1. Cs2LaAgI6, (10-10) film, about 7 Å thick: DFT-PBEsol lattice constant a 7.055 Å, lattice constant b 8.362 Å, mean distance to the nearest neighbour 3.193 Å, height between the outermost atoms 4.866 Å
2. Mg3Hf2 in R-3m, #166, W substitutional on Hf, 1 in 14: DFT-r2SCAN lattice constant a 3.176 Å, lattice constant c 38.39 Å, mean distance from the doped site to its 12 nearest neighbours 3.120 Å, change in volume per atom -1.313 %
3. Zr2GaC in R3m: DFT-r2SCAN lattice constant a 3.317 Å, lattice constant c 21.46 Å
4. ordered Cs0.5K0.5ZnSb in C2/m, #12: DFT-r2SCAN lattice constant a 7.874 Å, lattice constant b 4.549 Å, lattice constant c 11.35 Å, density 4.462 g/cm³, mean distance to the nearest neighbour 3.035 Å, mean distance from Sb to its 3 nearest neighbours 2.626 Å